Calculated properties

Task: estimate the r²SCAN result for K2NaTcO4 (I-4).
Answer: average Bader volume per K atom 19.4 Å^3, average Bader volume per Na atom 9.0 Å^3, average Bader volume per Tc atom 15.6 Å^3 and average Bader volume per O atom 17.8 Å^3

Q: What does r²SCAN give for monoclinic Sc2MgAu6 (C2/m, #12)?
A: The average Bader volume per Sc atom is 10.3 Å^3, the average Bader volume per Mg atom is 5.8 Å^3 and the average Bader volume per Au atom is 22.9 Å^3.

Task: estimate the r2SCAN+U result for triclinic Co2Mn3Sn(PO4)6 (P1, #1).
Answer: average Bader volume per Co atom 10.9 Å^3, average Bader volume per Mn atom 7.3 Å^3, average Bader volume per Sn atom 9.6 Å^3, average Bader volume per P atom 2.8 Å^3 and average Bader volume per O atom 14.9 Å^3

Q: What does r²SCAN give for tetragonal MnPt9In2 (P4/mmm, #123)?
A: The average Bader volume per Mn atom is 9.6 Å^3, the average Bader volume per Pt atom is 17.1 Å^3 and the average Bader volume per In atom is 12.7 Å^3.

Task: estimate the r²SCAN result for monoclinic strontium germanate (C2/c, #15).
Answer: average Bader volume per Sr atom 16.9 Å^3, average Bader volume per Ge atom 8.4 Å^3 and average Bader volume per O atom 16.7 Å^3

Q: What does r²SCAN give for tetragonal Zr2TiZnC (P4/mmm, #123)?
A: The average Bader volume per Zr atom is 15.9 Å^3, the average Bader volume per Ti atom is 12.7 Å^3, the average Bader volume per Zn atom is 25.6 Å^3 and the average Bader volume per C atom is 14.8 Å^3.

Task: estimate the r²SCAN result for SrMgPH (R-3m).
Answer: average Bader volume per Sr atom 20.1 Å^3, average Bader volume per Mg atom 6.5 Å^3, average Bader volume per P atom 41.1 Å^3 and average Bader volume per H atom 16.0 Å^3

Task: estimate the r2SCAN+rVV10 result for LiScBr4 (P2/m).
Answer: average Bader volume per Li atom 3.8 Å^3, average Bader volume per Sc atom 10.3 Å^3 and average Bader volume per Br atom 36.2 Å^3

Q: What does r²SCAN give for cubic HfNiRhSn (F-43m, #216)?
A: The average Bader volume per Hf atom is 13.1 Å^3, the average Bader volume per Ni atom is 14.1 Å^3, the average Bader volume per Rh atom is 19.2 Å^3 and the average Bader volume per Sn atom is 17.9 Å^3.

Q: What does r²SCAN give for hexagonal Mn3GaC2 (P6_3/mmc, #194)?
A: The average Bader volume per Mn atom is 9.0 Å^3, the average Bader volume per Ga atom is 16.6 Å^3 and the average Bader volume per C atom is 9.6 Å^3.

Task: estimate the r²SCAN result for Sr5Ca6La (Immm).
Answer: average Bader volume per Sr atom 35.5 Å^3, average Bader volume per Ca atom 50.2 Å^3 and average Bader volume per La atom 97.4 Å^3

Q: What does r²SCAN give for monoclinic Na3Cd2OsO6 (C2/m, #12)?
A: The average Bader volume per Na atom is 8.1 Å^3, the average Bader volume per Cd atom is 14.7 Å^3, the average Bader volume per Os atom is 10.9 Å^3 and the average Bader volume per O atom is 14.0 Å^3.

Q: What does r2SCAN+U give for orthorhombic BiCu2O4 (Fddd, #70)?
A: The average Bader volume per Bi atom is 15.5 Å^3, the average Bader volume per Cu atom is 9.5 Å^3 and the average Bader volume per O atom is 12.2 Å^3.

Task: estimate the r2SCAN+rVV10 result for rhombohedral Ca2RhB (R3m, #160).
Answer: average Bader volume per Ca atom 19.7 Å^3, average Bader volume per Rh atom 26.7 Å^3 and average Bader volume per B atom 13.3 Å^3

Task: estimate the r2SCAN+rVV10 result for triclinic C22H29BO4 (P1, #1).
Answer: average Bader volume per C atom 9.5 Å^3, average Bader volume per H atom 6.8 Å^3, average Bader volume per B atom 2.0 Å^3 and average Bader volume per O atom 15.5 Å^3

Q: What does r²SCAN give for monoclinic Cs(O2)4 (C2/m, #12)?
A: The average Bader volume per Cs atom is 36.0 Å^3 and the average Bader volume per O atom is 14.3 Å^3.